Task: estimate the rev-vdW-DF2 result for the sublimation 1/2 Ga2(OtBu)6(s) → GaC12H27O3(g) (molecular crystal, space group P-1, 1 formula unit per primitive cell, hypothetical packing copied from the In analogue, an ordered model of a disordered crystal) (remark: this method missed its lab check on differences between like compounds; probably too high, as the crystal has no thermal expansion or disorder).
Answer: S$_{gas}$ − S$_{solid}$ at 298 K and 1 bar 239 J/(mol K)